DFT results

In<sub>2</sub>ZnAg (#166), -1.2% (0001) biaxial strain by PET-OMAD-S (machine-learned potential) -> volume 19.8 Å³/atom
SrRaO<sub>4</sub> (#12), at 12 gigapascals by r²SCAN (remark: doubtful) -> hole mass (harmonic mean over directions) 2.647 m_e
Bi<sub>2</sub>Si<sub>3</sub>O<sub>9</sub> (#176) by r2SCAN+D3(BJ) -> hole mass (harmonic mean over directions) 1.800 m_e
C<sub>10</sub>H<sub>9</sub>NO<sub>2</sub> (#4), at 1 gigapascals by rVV10 -> calculated smallest direct gap 2.792 eV
Ir<sub>2</sub>Ti (#62) by PET-MAD-S 1.6 (machine-learned potential) -> bulk modulus 245 GPa
Al<sub>4</sub>Ga<sub>2</sub>Sb<sub>3</sub>As<sub>3</sub> (#156) by r²SCAN -> volume 25.9 Å³/atom
CrMn<sub>2</sub>SiS<sub>6</sub> (#146) by SevenNet-0 (machine-learned potential) -> bulk modulus 71 GPa
B<sub>4</sub>NAsSb<sub>2</sub> (#156) by HSE (remark: doubtful: it includes the strain energy of another functional's geometry) -> energy of formation 0.57 eV/atom
ScNi2Zn (P4/mmm) by DFT-LDA -> volume 12.7 Å³/atom
TcF<sub>6</sub> (#148) by rVV10 -> volume 13.6 Å³/atom
NiGaSi2O6 (R3), R3 order with 23% unlike pairs by PBEsol+DMFT -> calculated band gap 0.00 eV
Al<sub>2</sub>Lu<sub>6</sub>O (#225) by MACE-MPA-0 (machine-learned potential) (remark: without LO-TO splitting) -> top optical phonon 275 cm-1
In<sub>4</sub>BaAs<sub>2</sub> (#12) by N12 -> density of states within about 0.2 eV of the Fermi level 0.422 states/eV per atom
ordered Cd<sub>0.25</sub>Zn<sub>0.75</sub>S<sub>0.75</sub>Se<sub>0.25</sub> (#38) by Stillinger-Weber (force field) (remark: without LO-TO splitting) -> top optical phonon 449 cm-1
C<sub>2</sub>Cl<sub>4</sub>N<sub>3</sub>P (#63), uniaxial strain ε = -1% along [001] by DFT-LDA (remark: doubtful) -> mean electron mass 6.00 m_e
IrFe<sub>2</sub>Mn<sub>3</sub>Si<sub>6</sub> (#12) by GGA-PBEsol -> lowest optical phonon at the zone centre (negative if imaginary) 76.64 cm⁻¹